We ran r2SCAN+rVV10 on the reaction Al-O + H2 → Al-H + H-O of one molecule with one Al-O bond in Al$_{2}$SiO$_{5}$ in the amorphous state (mean over 3 typical bonds) (remark: this method missed its lab check on reaction energies; a learned potential made the glass; the search is unsure in glasses with a metal; many such bonds gave no path; at some sites the attacked bond doesn't fully break) and found that its E(product) − E(empty glass) − E(free molecule) is 2.17 eV.